DFT results

Within r²SCAN, ScTiCu4Al2 (P4/mmm) is found to have an occupation n_3p per Al atom of 2.9 and an occupied Al 3p band center relative to the Fermi level of -3.31 eV.
RuNiMg4La2 (Amm2, #38) was studied in r²SCAN, where its bulk elastic modulus equals 52 GPa.
Zr3Bi4Ba8O24 (I4/mmm, #139) was studied in r²SCAN, where its electron density-of-states effective mass equals 0.60 m_0, its effective DOS Nc (T = 300 K) equals 1.2e+19 cm^-3, its energy separation to the next conduction band equals 0.49 eV, its hole eff. mass equals 2.6 m_0, its hole DOS effective mass equals 5.2 m_0 and its effective density of states for holes at T = 300 K equals 2.9e+20 cm^-3.
Au3Rh2Zr3 (P-62m, #189) was studied in r²SCAN, where its width of the hyperbolic frequency range equals 0.00 eV and its average interband ε₂ between 800 and 2500 nm equals 41.
Al2LaBa3O8 (P2/c, #13) was studied in r²SCAN, where its linear pressure coefficient of Eg equals 74.5 meV/GPa, its calculated hydrostatic deformation potential of the gap (dE_g/dlnV) equals -5.66 eV, its calculated rate of change of the minimum vertical gap with the natural logarithm of volume equals -5.18 eV, its relative change in magnetic moment per unit volumetric strain, (dM/M)/(dV/V) equals 0.06 and its bulk modulus of elasticity equals 76.0 GPa.
PtLa3Sb (Pnma, #62) was studied in r2SCAN+rVV10, where its occupation n_5s per Sb atom equals 1.5, its occupied Sb 5s band center relative to the Fermi level equals -9.28 eV, its occupation n_5p per Sb atom equals 3.7 and its occupied Sb 5p band center relative to the Fermi level equals -2.49 eV.
Within r²SCAN, TiRhLi4O6 (C2, #5) is found to have a spacing between the uppermost valence band and the next one of like spin of 0.22 eV.
Within r²SCAN, AgPdCa2 (Fm-3m, #225) is found to have an imaginary dielectric function ε2 (interband only) at 3 eV of 5.3 and an imaginary dielectric function ε2 (interband only) at 5 eV of 4.2.